First-principles data

DFT (r2SCAN) predicts that Co₃InSn₅ [C2/m] has an average QTAIM charge of Co of -0.51 e, an average QTAIM charge of In of 0.33 e and an average QTAIM charge of Sn of 0.24 e.

r2SCAN+U predicts that ClMn₃Na₂O₁₄P₄Rb [C2/c] has an O 2p orbital occupancy per atom of 5.1, a normalized first moment of the occupied O 2p projected density of states about the VBM of -3.99 eV, a Cl 3p orbital occupancy per atom of 5.7 and a normalized first moment of the occupied Cl 3p projected density of states about the VBM of -2.85 eV.

DFT (r2SCAN) gives CdF₄KRb [I4mm] a principal EFG component V_zz at the Rb site of -3.78 ×10²¹ V/m², a Rb quadrupolar asymmetry parameter η_Q of 0.00, a Rb quadrupolar coupling magnitude of 12.2 MHz, a max. NQR freq. (Rb) of 6.11 MHz, a principal EFG component V_zz at the K site of -1.31 ×10²¹ V/m² and a K quadrupolar asymmetry parameter η_Q of 0.00.

r2SCAN+rVV10 predicts that AuSbY [P3m1] has an interband ε_2 at 3 eV of 13 and an interband ε_2 at 5 eV of 8.7.

DFT (r2SCAN) gives CCaSnY₂ [P4/mmm] a ħω_p of 1.58 eV, an RMS Fermi velocity of 5.23 ×10⁵ m/s, a ρλ of 104 ×10⁻¹⁶ Ω m², a lowest free-carrier plasma energy of 1.50 eV, a maximum plasma frequency of 1.72 eV and a ρλ along the most favorable axis of 91.8 ×10⁻¹⁶ Ω m².

DFT (r2SCAN) predicts that RaHgF4 [C2/c] has a CBM effective mass of 0.61 mₑ.

DFT (r2SCAN) predicts that C₂GaPZr₄ [P6̄m2] has an interband ε_2 at 0.5 eV of 13, an interband ε_2 at 0.75 eV of 18, an interband ε_2 at 1 eV of 20, an interband ε_2 at 1.25 eV of 20, an interband ε_2 at 1.5 eV of 20 and an interband ε_2 at 2 eV of 15.

hybrid DFT (HSE06) predicts that BrClS₂Sc₂ [Pmm2] has a calculated band gap E_g of 3.1 eV.